Simulation summary

crystal & symmetry & case & method & remark & result \\
\hline
monoclinic La$_2$N$_2$S & C2/c & free holes & r²SCAN with spin–orbit coupling & The undoped crystal's own electrons and holes change the coefficient by 10 μV/K or more up to 10¹⁹ per cm³ at 900 K, and the second set's often at heavier doping and lower temperature too. Those values hang on the gap, and on giving electrons and holes the same relaxation time. r2SCAN usually makes a gap too narrow. HSE06 gives these bands a gap of 1.26 eV & Seebeck coefficient α for a doping density of 1e+18/cm³ at 300 K 619 uV/K; Seebeck coefficient α for a doping density of 1e+19/cm³ at 300 K 421 uV/K; Seebeck coefficient α for a doping density of 1e+20/cm³ at 300 K 230 uV/K; Seebeck coefficient α for a doping density of 1e+21/cm³ at 300 K 65 uV/K \\
hexagonal CaCoOS & P6$_3$mc & - & DFT (r2SCAN) & - & average phonon frequency of the Ca atoms 202 1/cm; average phonon frequency of the Co atoms 192 1/cm; average phonon frequency of the O atoms 393 1/cm; average phonon frequency of the S atoms 253 1/cm \\